Formula; Space group; Method; Result
Y2Ag3SnS6; #12; r²SCAN; "average Bader volume per Ag atom 18.9 Å^3; average Bader volume per Y atom 14.3 Å^3; average Bader volume per Sn atom 18.4 Å^3; average Bader volume per S atom 25.2 Å^3"
La4Bi2PS; Imma; r²SCAN+rVV10; "average Bader volume per La atom 23.9 Å^3; average Bader volume per Bi atom 44.0 Å^3; average Bader volume per P atom 34.1 Å^3; average Bader volume per S atom 31.1 Å^3"
YCu3Ni4O12; Im-3; r²SCAN+U; "average Bader volume per Y atom 11.4 Å^3; average Bader volume per Cu atom 8.7 Å^3; average Bader volume per Ni atom 7.1 Å^3; average Bader volume per O atom 10.0 Å^3"
YIr2In5; #71; r²SCAN; "average Bader volume per Y atom 17.5 Å^3; average Bader volume per Ir atom 26.3 Å^3; average Bader volume per In atom 20.7 Å^3"
C15H17NO2; #2; r²SCAN+rVV10; "average Bader volume per C atom 9.7 Å^3; average Bader volume per H atom 6.1 Å^3; average Bader volume per O atom 16.2 Å^3; average Bader volume per N atom 10.6 Å^3"
HfNbSb; Pmmn; r²SCAN; "average Bader volume per Hf atom 16.8 Å^3; average Bader volume per Nb atom 17.4 Å^3; average Bader volume per Sb atom 27.4 Å^3"
BaGd2CoO5; #71; r²SCAN+U; "average Bader volume per Ba atom 23.5 Å^3; average Bader volume per Gd atom 14.4 Å^3; average Bader volume per Co atom 8.9 Å^3; average Bader volume per O atom 13.4 Å^3"
Sc8SnS4; I4/m; r²SCAN; "average Bader volume per Sc atom 15.5 Å^3; average Bader volume per Sn atom 43.7 Å^3; average Bader volume per S atom 25.1 Å^3"
Mg3Pd4Zn; #139; r²SCAN; "average Bader volume per Mg atom 5.4 Å^3; average Bader volume per Pd atom 23.1 Å^3; average Bader volume per Zn atom 12.8 Å^3"
Ni3Fe2V(PO4)6; #146; r²SCAN+U; "average Bader volume per Ni atom 8.4 Å^3; average Bader volume per Fe atom 8.4 Å^3; average Bader volume per V atom 6.3 Å^3; average Bader volume per P atom 2.9 Å^3; average Bader volume per O atom 14.6 Å^3"
Rb2TiW3O12; C2; r²SCAN; "average Bader volume per Rb atom 29.0 Å^3; average Bader volume per Ti atom 6.8 Å^3; average Bader volume per W atom 8.9 Å^3; average Bader volume per O atom 14.8 Å^3"
Sr2Pt; #12; r²SCAN+rVV10; "average Bader volume per Sr atom 31.1 Å^3; average Bader volume per Pt atom 42.8 Å^3"
MgPd2Zn3; #15; r²SCAN; "average Bader volume per Mg atom 5.4 Å^3; average Bader volume per Pd atom 20.3 Å^3; average Bader volume per Zn atom 13.7 Å^3"
NbPdTe2; P21/c; r²SCAN+rVV10; "average Bader volume per Pd atom 17.8 Å^3; average Bader volume per Nb atom 15.3 Å^3; average Bader volume per Te atom 32.5 Å^3"
Mn6(PO4)4·H2O; #9; r²SCAN+U; "average Bader volume per Mn atom 10.9 Å^3; average Bader volume per H atom 2.0 Å^3; average Bader volume per P atom 2.8 Å^3; average Bader volume per O atom 14.8 Å^3"
La6GeSb2Se3; #12; r²SCAN+rVV10; "average Bader volume per La atom 24.0 Å^3; average Bader volume per Ge atom 37.4 Å^3; average Bader volume per Sb atom 42.2 Å^3; average Bader volume per Se atom 35.0 Å^3"
LiPu2Cl8; #12; r²SCAN+rVV10; "average Bader volume per Li atom 3.7 Å^3; average Bader volume per Pu atom 18.5 Å^3; average Bader volume per Cl atom 28.2 Å^3"
MnSn2S4; #74; r²SCAN; "average Bader volume per Mn atom 10.9 Å^3; average Bader volume per Sn atom 19.9 Å^3; average Bader volume per S atom 26.6 Å^3"
Ga2SeS2; #9; r²SCAN; "average Bader volume per Ga atom 13.2 Å^3; average Bader volume per Se atom 32.8 Å^3; average Bader volume per S atom 27.9 Å^3"
LaTc4Ge2; #65; r²SCAN; "average Bader volume per La atom 21.5 Å^3; average Bader volume per Tc atom 16.1 Å^3; average Bader volume per Ge atom 19.6 Å^3"
CaY2GeC; #123; r²SCAN; "average Bader volume per Ca atom 13.8 Å^3; average Bader volume per Y atom 17.2 Å^3; average Bader volume per Ge atom 44.8 Å^3; average Bader volume per C atom 19.9 Å^3"
Zr3Ru2Ir; #123; r²SCAN; "average Bader volume per Zr atom 12.9 Å^3; average Bader volume per Ru atom 21.6 Å^3; average Bader volume per Ir atom 23.0 Å^3"
SrNi2Cu; #166; r²SCAN; "average Bader volume per Sr atom 20.6 Å^3; average Bader volume per Ni atom 17.7 Å^3; average Bader volume per Cu atom 18.3 Å^3"
Sc3SiC; P4/mbm; r²SCAN; "average Bader volume per Sc atom 11.4 Å^3; average Bader volume per Si atom 35.5 Å^3; average Bader volume per C atom 16.7 Å^3"
Bi3O2(PO4)2; P-1; r²SCAN; "average Bader volume per Bi atom 17.7 Å^3; average Bader volume per P atom 2.8 Å^3; average Bader volume per O atom 14.7 Å^3"
LaMgAuGa2; #44; r²SCAN; "average Bader volume per La atom 23.5 Å^3; average Bader volume per Mg atom 6.5 Å^3; average Bader volume per Au atom 31.0 Å^3; average Bader volume per Ga atom 23.2 Å^3"
SrMg2ReN4; #31; r²SCAN; "average Bader volume per Sr atom 17.9 Å^3; average Bader volume per Mg atom 5.6 Å^3; average Bader volume per Re atom 13.8 Å^3; average Bader volume per N atom 18.6 Å^3"
Sr5Fe3F19; #9; r²SCAN+U; "average Bader volume per Sr atom 16.6 Å^3; average Bader volume per Fe atom 7.3 Å^3; average Bader volume per F atom 14.2 Å^3"
ScPuSe2; #166; r²SCAN; "average Bader volume per Sc atom 11.4 Å^3; average Bader volume per Pu atom 22.6 Å^3; average Bader volume per Se atom 28.7 Å^3"
Rb2MgZnF6; #123; r²SCAN; "average Bader volume per Rb atom 21.1 Å^3; average Bader volume per Mg atom 4.6 Å^3; average Bader volume per Zn atom 8.6 Å^3; average Bader volume per F atom 13.5 Å^3"
LaCuMgTe3; #11; r²SCAN+rVV10; "average Bader volume per La atom 23.2 Å^3; average Bader volume per Cu atom 14.5 Å^3; average Bader volume per Mg atom 6.6 Å^3; average Bader volume per Te atom 41.1 Å^3"
Hf2NbTe; #123; r²SCAN; "average Bader volume per Hf atom 17.5 Å^3; average Bader volume per Nb atom 21.1 Å^3; average Bader volume per Te atom 27.2 Å^3"